compound & symmetry & theory & remark & CBM effective mass [m0] \\
\hline
CdHgZn$_{2}$S$_{4}$ & #8 & DFT-PBEsol & - & 0.11 \\
K2MgGeSe4 & I-42m & r2SCAN+D3(BJ) & - & 0.58 \\
LiSrSb & #129 & SOGGA & doubtful & 0.13 \\
InAlO$_{3}$ & #160 & DFT-r2SCAN & - & 0.29 \\